Computed values

Within r²SCAN+D4+SOC, a (1 0 0)-oriented Ba₂HgSbBi surface (Cmc2₁) (7.4 Å film) (remark: doubtful: it includes the strain energy of another functional's geometry) is found to have a surface energy of 0.6 J/m2.
Within DFT-HSE06, a (1 1 0)-oriented Fe₂HfF₈ surface (I4̄2m) (7.0 Å film) is found to have a surface energy of 0.5 J/m2.
a (112̄0)-oriented Ta₂Nb₂CN₃ surface (P3̄m1) (6.1 Å film) was studied in PET-OMAD-S (machine-learned potential), where its surface energy equals 2.5 J/m2.
Within HSEsol, the (110) surface of TiTa2NbC4 (P4mm) (8.8 Å film) (remark: doubtful: it includes the strain energy of another functional's geometry) is found to have a surface energy of 1.8 J/m2.
The (010) surface of Na4TlI5 (Immm) (13.2 Å film) was studied in DFT-HSE06, where its surface energy equals 0.1 J/m2.
Within DFT-PBEsol, a (1 0 0)-oriented BaCdBiF surface (P4/nmm) (6.9 Å film) is found to have a surface energy of 0.5 J/m2.
As measured, Al (Fm-3m) has a mean surface energy of 1.14 J/m² (at 23-32% of melting temperature, possibly oxidized surface, void annealing). a (101̄1)-oriented hcp aluminium surface (P6₃/mmc) (10.9 Å film) was studied in BLYP (remark: doubtful: it includes the strain energy of another functional's geometry), where its surface energy equals 0.4 J/m2.
Within DFT-r2SCAN, a (1 0 0)-oriented Zr₂Nb surface (P4/nmm) (8.3 Å film) is found to have a surface energy of 1.8 J/m2.